Simulation summary

Crystal & Method & Remark & Valence offset (film less substrate) [eV] & Conduction offset (film less substrate) [eV] \\
\hline
Fd-3m Ge(110) on P-4m2 AlGaAs2(100) [zincblende (110)], fit 3 & r²SCAN+rVV10 & this method missed its lab check & 0.87 & -0.14 \\